DFT results

- Ag substituting for Se in free-standing monolayer 2H-WSe<sub>2</sub>: hybrid DFT (HSE06) (remark: a lower bound, as the guest's own compounds aren't counted; not checked against measurements) formation energy when neutral (W-rich, with Ag from fcc Ag) 2.48 eV, formation energy when neutral (Se-rich, with Ag from fcc Ag) 3.45 eV
- In substituting for W in free-standing monolayer 2H-WS<sub>2</sub>: rev-vdW-DF2 (remark: a lower bound, as the guest's own compounds aren't counted; not checked against measurements) formation energy when neutral (W-rich, with In from solid In) 5.32 eV, formation energy when neutral (S-rich, with In from solid In) 2.83 eV